| Formula | Symmetry | Case | Method | Remark | Result |
|---|---|---|---|---|---|
| Ru3CoCu6Al2 | Cm | +1.5% uniaxial strain along [010] | PET-OMat-S (machine-learned potential) | - | energy relative to the unstrained cell 0.168 meV/atom; uniaxial stress, positive in tension 0.402 GPa |
| CoNiB | Aem2 | +0.75% biaxial strain in the (100) plane | PET-OMat-S (machine-learned potential) | - | energy relative to the unstrained cell 1.307 meV/atom; mean in-plane stress, positive in tension 3.212 GPa |
| hcp Ru | P63/mmc | -1.6% biaxial strain in the (0001) plane | DFT (PBEsol) | doubtful | energy relative to the unstrained cell 15.90 meV/atom |
| Co₃Ti₃GeSi₂ | P6̄, No. 174 | uniaxial strain ε = +1.5% along [0001] | SevenNet-0 (machine-learned potential) | - | energy relative to the unstrained cell 1.030 meV/atom; uniaxial stress, positive in tension 1.701 GPa |
| ZnHg₃S₂Se₂ | P3m1, No. 156 | uniaxial strain ε = +1% along [11̄00] | Stillinger-Weber (force field) | - | energy relative to the unstrained cell 0.522 meV/atom; uniaxial stress, positive in tension 0.683 GPa |
| Cu₂Ga₂Sr₃O₅Se₂ | I4/mmm, No. 139 | uniaxial strain ε = +0.5% along [100] | DFT (r2SCAN) | - | energy relative to the unstrained cell 0.119 meV/atom; uniaxial stress, positive in tension 0.543 GPa |
| cadmium selenide (CdSe) | P4₂/mnm, No. 136 | +1.5% isotropic strain within the (100) plane | Stillinger-Weber (force field) | - | energy relative to the unstrained cell 3.360 meV/atom; mean in-plane stress, positive in tension 1.195 GPa |
| MoCs₃O₃H₃ | R3, No. 146 | uniaxial strain ε = +1% along [11̄00] | DFT (r2SCAN) | - | energy relative to the unstrained cell 0.144 meV/atom; uniaxial stress, positive in tension 0.301 GPa |
| Ga₄In₃P₄As₃ | R3m, No. 160 | -1.5% isotropic strain within the (0001) plane | SevenNet-l3i5 (machine-learned potential) | - | energy relative to the unstrained cell 4.179 meV/atom; mean in-plane stress, positive in tension -1.842 GPa |
| cadmium gallium oxide (Cd₂Ga₂O₅) | R3m, No. 160 | applied [0001]–[112̄0] shear of +1.8% | BEEF-vdW | - | energy relative to the unstrained cell 0.292 meV/atom; shear stress 0.394 GPa |
| scandium niobium oxide (ScNbO₄) | Cmmm, No. 65 | uniaxial strain ε = -0.8% along [100] | SevenNet-l3i5 (machine-learned potential) | - | energy relative to the unstrained cell 0.939 meV/atom; uniaxial stress, positive in tension -3.131 GPa |
| orthorhombic inverse perovskite Ca₃SiO | Pnma, No. 62 | +1% isotropic strain within the (010) plane | DFT (r2SCAN) | - | energy relative to the unstrained cell 1.746 meV/atom; mean in-plane stress, positive in tension 1.452 GPa |
| manganese aluminum titanium oxide (MnAl₂TiO₆) | R3, No. 146 | +0.5% isotropic strain within the (0001) plane | rigid-ion Morse (force field) | not the ground state | energy relative to the unstrained cell 0.676 meV/atom; mean in-plane stress, positive in tension 2.217 GPa |
| Zn₅Hg₃S₅Se₃ | P3m1, No. 156 | +1% isotropic strain within the (0001) plane | DFT (PBEsol) | - | energy relative to the unstrained cell 1.304 meV/atom; mean in-plane stress, positive in tension 1.033 GPa |
| orthorhombic SiS₂ | - | uniaxial strain ε = +1% along [001] | r²SCAN+D3(BJ) | - | energy relative to the unstrained cell 0.940 meV/atom; uniaxial stress, positive in tension 1.332 GPa |
| Ta₃Ru₄Cu intermetallic | Pmmm, No. 47 | uniaxial strain ε = +1% along [001] | MACE-MPA-0 (machine-learned potential) | - | energy relative to the unstrained cell 1.139 meV/atom; uniaxial stress, positive in tension 2.410 GPa |
| Mg₂SiO₄ | P3̄m1, No. 164 | -1.6% isotropic strain within the (0001) plane | rigid-ion Morse (force field) | - | energy relative to the unstrained cell 3.758 meV/atom; mean in-plane stress, positive in tension -3.627 GPa |
| scandium iron carbide (ScFeC₂) | Amm2, No. 38 | +0.8% isotropic strain within the (001) plane | MACE-MPA-0 (machine-learned potential) | - | energy relative to the unstrained cell 1.307 meV/atom; mean in-plane stress, positive in tension 2.461 GPa |
| palladium selenide (Pd₆Se) | R3̄m, No. 166 | uniaxial strain ε = -2% along [11̄00] | PET-OMat-S (machine-learned potential) | - | energy relative to the unstrained cell 0.501 meV/atom; uniaxial stress, positive in tension -0.648 GPa |
| C54 TiGe₂ | - | uniaxial strain ε = +1.5% along [010] | PET-MAD-S 1.6 (machine-learned potential) | - | energy relative to the unstrained cell 1.824 meV/atom; uniaxial stress, positive in tension 2.372 GPa |
| anatase TiO₂ | - | applied [001]–[100] shear of +3.38% | GFN1-xTB (tight binding) | - | energy relative to the unstrained cell 1.496 meV/atom; shear stress 1.488 GPa |
| titanium aluminum nitride (Ti₄AlN₃) | P6₃/mmc, No. 194 | applied [11̄00]–[112̄0] shear of +1.8% | HISS | - | energy relative to the unstrained cell 2.147 meV/atom; shear stress 3.000 GPa |
| cesium niobium oxide (Cs₃NbO₄) | Imm2, No. 44 | -1.5% isotropic strain within the (001) plane | DFT (r2SCAN) | - | energy relative to the unstrained cell 2.118 meV/atom; mean in-plane stress, positive in tension -0.744 GPa |
| Hg₂GeTe₄ | I4̄, No. 82 | -1% isotropic strain within the (100) plane | DFT (PBEsol) | - | energy relative to the unstrained cell 0.818 meV/atom; mean in-plane stress, positive in tension -0.398 GPa |